DFT results

## Ba3Fe3Ge2NbO14 (P321)
r2SCAN+U results
formation energy: -2.5 eV per atom

## (001)-oriented NiDy2Sb4 surface (P-4m2), spin-unpolarized
r2SCAN+rVV10 results
surface energy: 1.0 J/m²

## SrAl4O7 (C2/c), (100) surface
DFT (r2SCAN) results
ionization energy: 5.5 eV

## Cd5SeS4 (R3m)
r2SCAN+rVV10 results
density: 4.98 g/cm³
energy above competing phases: 7 meV/atom
cohesive energy: 2.93 eV/atom

## HgSr2S3 (Fdd2)
DFT (r2SCAN) results
shear modulus: 21 GPa
Young's modulus: 53 GPa

## NaSnP (P63mc), (10-12) surface
r2SCAN+rVV10 results
remark: may be polar
surface energy: 0.8 J/m²

## Ti5HfN5 (C2/m), dilute-limit Mn incorporation
DFT (r2SCAN) results
heat of solution of Mn: 1.33 eV
heat of solution of Mn at saturation: 1.39 eV
change of volume by one atom of Mn: 0.5 Å³

## Al4CON2 (I-42m)
DFT (r2SCAN) results
formation energy: -1.5 eV per atom

## ZrGeO4 (I4_1/amd)
DFT (r2SCAN) results
shear modulus: 89 GPa
Young's modulus: 235 GPa

## Sb2F7 (P2_1/m)
hybrid DFT (HSE06) results
calculated least direct gap: 5.57 eV

## (21-30)-oriented Cd3Gd surface (P6_3/mmc)
DFT (r2SCAN) results
work function: 4.0 eV

## (110)-oriented RuZnO4 surface (Cmmm)
DFT (r2SCAN) results
work function: 6.2 eV

## AlSc3C2 (P6_3/mmc)
DFT (r2SCAN) results
bulk modulus: 85 GPa

## In2CuLiS4 (I-4)
hybrid DFT (HSE06) results
calculated band gap: 2.0 eV

## (021)-oriented Zn16Se15I surface (Cm)
DFT (r2SCAN) results
surface energy: 0.3 J/m²

## TiFeBiSrO6 (P2_1)
r2SCAN+U results
formation energy: -2.5 eV per atom

## spinel In2HgS4
r2SCAN+rVV10 results
formation energy: -0.7 eV per atom

## InIrZr (P-62m)
r2SCAN+rVV10 results
remark: the magnetic order is undecided
largest atomic moment: 0.22 μB
magnetisation: 0.02 T
size of the spin polarisation at Fermi level: 27 %
lead of parallel spins over the best other order: 1 meV per magnetic atom

## Zn2GeSiP4 (I-4), start: r²SCAN
GW (G₀W₀@r2SCAN) results
calculated band gap: 2.1 eV

## (12-1)-oriented Ga2MgTe2Se2 surface (C2)
r2SCAN+rVV10 results
surface energy: 0.6 J/m²

## FeDy2N3 (Immm)
DFT (PBEsol) results
volume: 12 Å³ per atom

## Mn5Si3-type Y5Si3
DFT (r2SCAN) results
formation energy: -0.8 eV per atom

## (001)-oriented TlPd5Se surface (P4/mmm)
DFT (r2SCAN) results
adsorption energy of H by r2SCAN: -0.89 eV
adsorption energy of CO by r2SCAN: -1.906 eV
adsorption energy of H less that of CO by r2SCAN: 1.02 eV

## Sn3BaO4 (P-62c), element: Sn
r2SCAN, calibrated results
isomer shift of ¹¹⁹Sn: 2.47 mm/s

## AlScF6 (Fm-3m)
DFT (r2SCAN) results
magnetic moment: 0.0 μB per atom

## wolframite-type MgWO4 (P2/c), (010) surface
r2SCAN+rVV10 results
semilocal electron affinity: 3.50 eV
semilocal ionisation energy: 7.29 eV

## Pt5Rh4 (I4/mmm)
DFT (r2SCAN) results
density: 17.42 g/cm³
energy above competing phases: 5 meV/atom
cohesive energy: 5.60 eV/atom
states at Fermi level: 1.48 per eV per atom

## (11-22)-oriented NiAs-type SnCu surface (P6_3/mmc)
DFT (r2SCAN) results
adsorption energy of F by r2SCAN: -0.522 eV

## InBi2Te4 (R-3m)
DFT-LDA results
volume: 31 Å³ per atom

## Fe5Be (Cmmm)
DFT (r2SCAN) results
calculated band gap: 0.0 eV

## (103)-oriented HgY3Te2 surface (Immm)
DFT (r2SCAN) results
adsorption energy of H by r2SCAN: -0.34 eV

## BiTlF4 (P2_1/m)
hybrid DFT (HSE06) results
calculated band gap: 4.6 eV